{"formula": "pristine W(110) compared with an amorphous Si3N4 surface carrying 4.3 NH2 and 4.3 NH groups per nm²", "case": "initial uptake of tetrakis(dimethylamido)hafnium after the inhibitor CF3COOH (100 Pa; a full layer wherever it stays), partial pressure of the precursor: 10 Pa", "xc": "transition-state theory on r2SCAN+rVV10 (no better than guessing on published processes)", "remark": "this method missed its lab check on sticking probabilities; first steps on ideal surfaces, not a film's selectivity; one patch of a glass that a learned potential made; the slab has a lower form; this approach missed its lab check on selectivity; uptake on Si3N4 is rough; uptake on W(110) is rough", "log10[uptake rate on W(110) / uptake rate on Si3N4] at 150 °C": 17.3, "log10[uptake rate on W(110) / uptake rate on Si3N4] at 250 °C": 15.9, "log10[uptake rate on W(110) / uptake rate on Si3N4] at 350 °C": 14.9}